Calculated properties

Sc3B4 (No. 71) | DFT (r2SCAN) | formation energy -0.71 eV/atom